post-perovskite NaIrO3, structure optimized with r2SCAN, axes chosen so that b > c > a by PBEsol + Boltzmann transport with a constant mean free path (remark: not checked against measurements) → transverse orbital magnetoresistance Δρ/ρ (averaged over three axes, with field times mean free path at 100 T nm) 1.0 %, transverse orbital magnetoresistance Δρ/ρ (averaged over three axes, with field times mean free path at 1000 T nm) 33 %, longitudinal orbital magnetoresistance Δρ/ρ (averaged over three axes, with field times mean free path at 100 T nm) 1.0 %, longitudinal orbital magnetoresistance Δρ/ρ (averaged over three axes, with field times mean free path at 1000 T nm) 23 %
amorphous In-Ga-Zn oxide (In:Ga:Zn = 3:1:1), In atom (neighbours O at 2.08, 2.08, 2.11, 2.28, 2.37 and 2.60 Å; nearest metal Zn at 3.09 Å; 4.84 Å from the defect) at an O vacancy (charge +1; the missing O was bonded to 2 In and 1 Ga; nearest metals Ga at 1.8 Å, In at 2.0 Å, In at 2.9 Å, In at 3.3 Å and Zn at 3.3 Å) by HSE06 on r2SCAN geometries (remark: not checked against measurements; a learned potential made the glass; this method's Ga and In couplings were 30 to 70% too small in two measured radicals; the isotropic part lacks core polarization; this form is never the stable one in HSE06) → isotropic ¹¹⁵In hyperfine coupling 124 MHz, principal ¹¹⁵In hyperfine value (smallest in size) 123 MHz, principal ¹¹⁵In hyperfine value (middle in size) 123 MHz, principal ¹¹⁵In hyperfine value (largest in size) 127 MHz